Computed values

[r²SCAN+rVV10] La2Au2In (space group P4/mbm), (111) surface: WF = 3.2 eV